Calculated properties

alpha-aluminum oxide, Si-vacancy pair (SiAl–VAl), charge -1, spin 1/2, about C1 symmetry, nucleus: Al with 6 O at 1.84 to 1.99 Å, 1.99 Å from the atom with the most spin | r2SCAN on HSE06 geometries | ²⁷Al nuclear quadrupole coupling constant (NQCC) 4.03 MHz | net spin within the atom's Voronoi cell -0.006 electrons
the gas-phase abstraction RhH(CO)4 + CH3 → Rh(CO)4 + CH4 | ωB97X-D3(BJ) | charge on Rh in the first product from Hirshfeld population analysis 0.12 e | new C–H bond length in the second product 1.10 angstrom | C–H Mayer bond order in the second product (new bond) 1.00 | Hirshfeld partial charge q(C) in the second product -0.17 e
anatase TiO2 with 1 Y for Ti and 1 F for O in 16 formula units, lowest arrangement found, stress-free | HSE06 on r2SCAN+rVV10 geometries (remark: the same calculation in r2SCAN+rVV10 missed its lab check; the rutile cell can't hold a distortion that may lower it; these methods wrongly put other TiO2 phases below rutile) | total energy referenced to the rutile polymorph -96.6 meV per formula unit
AlMeCl2 adsorbed on β-Si3N4(0001) with 6.0 NH2 and 6.0 NH per nm², coverage 0.67 per nm², intact | r2SCAN+rVV10 | length of the shortest adsorbate-to-surface Al-N bond 1.95 angstrom | N-H(surf)···Cl hydrogen bond length (shortest, H···Cl) 2.55 angstrom | largest change in d(Al–Cl) from the free to the adsorbed molecule 0.077 angstrom | largest change in d(Al–C) from the free to the adsorbed molecule 0.025 angstrom | largest change in d(C–H) from the free to the adsorbed molecule 0.004 angstrom
tetragonal SrTiO3 (I4/mcm), Hf on Ti's site, charge 0, atom: Sr with 12 O at 2.63 to 2.95 Å, 3.4 Å from the defect | PBEsol ΔSCF on r2SCAN geometries (remark: such values missed their lab check, which had only other elements) | Sr 3d core-level shift relative to the perfect crystal 0.04 eV
gaseous NbCl, name: niobium monochloride | r2SCAN-D4//ωB97X-D3(BJ) (remark: not checked against measurements; a ground state's spin is unsure) | adiabatic electron affinity 1.16 eV | anion vertical detachment energy 1.31 eV
zinc-blende gallium(III) phosphide, Ga self-interstitial (Ga_i), charge 0, spin 1/2, about Cs symmetry, nucleus: P with 4 Ga at 2.30 to 2.38 Å, 2.3 Å from the atom with the most spin | r2SCAN on HSE06 geometries (remark: this charge is never the stable one; the state is in doubt) | net spin within the atom's Voronoi cell 0.063 electrons
clean W(110), reaction Hf(NMe2)4 → C8H23HfN4* + H* (by C-H scission; Hf(NMe2)4 = tetrakis(dimethylamido)hafnium) at a full inhibitor layer of trimethoxy(propyl)silane (bound by Si(nPr)(OMe)3 → SiC5H13O2* + CH2O* + ½ H2; 2.0 per nm²), less one molecule per cell,, 1.48 nm² cell | r2SCAN+rVV10 (remark: the reference layer relaxed to a lower form) | TS bond length of the reacting C–H pair 1.47 angstrom | TS bond length of the reacting H–W pair 1.84 angstrom | TS bond length of the reacting C–W pair 2.51 angstrom
Mo(110) surface with a 1/2 ML (2×1) oxygen overlayer in threefold sites, S atom (bonded to H and C, and to Mo of the surface) of intact adsorbed PhSH, coverage 0.89 per nm² | r2SCAN ΔSCF on r2SCAN+rVV10 geometries (remark: not checked against measurements) | core-level S 2p3/2 binding-energy shift (relative to S bonded to H and C in gaseous PhSH, after adding the adsorbate-free surface's work function) -0.39 eV | initial-state part of the S 2p3/2 shift (relative to S bonded to H and C in gaseous PhSH, after adding the adsorbate-free surface's work function) 2.20 eV | final-state (screening) part of the S 2p3/2 shift (relative to S bonded to H and C in gaseous PhSH, after adding the adsorbate-free surface's work function) -2.59 eV
Ni(CH3N(CH2)CH2CH2N(CH3)CH3)Cl2 on the mixed Al/Ni termination of NiAl(110) | rev-vdW-DF2 (remark: this method missed its lab check; some starts fell apart, so it may be short-lived) | ΔEf (vs. Ni(s), CH4(g), NH3(g), HCl(g), H2(g)) 3.52 eV
HCOOH* → HCOO* + H* on Rh(111) precovered with 6.0 Cl/nm², 1.01 nm² cell | harmonic transition-state theory on rev-vdW-DF2 (remark: this method missed its lab check on clean surfaces' barriers) | lg(k_fwd/s⁻¹) at 200 °C 8.8 | lg(k_fwd/s⁻¹) at 300 °C 9.6 | lg(k_fwd/s⁻¹) at 400 °C 10.1 | log10 of the reverse rate constant in s⁻¹ at 300 °C, per site at unit coverages 7.8
zinc-blende aluminum arsenide, Mg interstitial (Mg_i), charge +2, no free-carrier scattering, 1e20 defects/cm³, 300 K, relaxation-time approximation | HSE06 (partly with r2SCAN force constants) + T-matrix and Boltzmann transport (remark: the same calculation in r2SCAN missed its lab check on dopants that give free carriers; the defect's scattering is probably a little low) | frequency up to which the spectral thermal conductivity integrates to 50% of κ_lat 1.8 THz | MFP below which phonons contribute 50% of the lattice thermal conductivity 500 nm